DFT results

* intermetallic Nb4CoBe (P4/mcc, tetragonal): r2SCAN with the coupling to phonons Sommerfeld coefficient γ in r2SCAN 33.64 mJ/(mol K²)